r2SCAN gives cubic SnPtSe [P213] a volume of 21 Å³ per atom.

r²SCAN+U predicts that triclinic Co3Ca5Si4O16 [P-1] has a volume of 13 Å³ per atom.